Calculated properties

Calculations on a (110)-oriented surface of rock-salt ScBi (14.7 Å film) with PBE yield a work function of 4.0 eV.
With r2SCAN, we obtain for Cd2Zn3S4Se in R3m a calculated widest gap near the Fermi level of 1.692 eV and a calculated gap between filled and empty levels of 1.692 eV.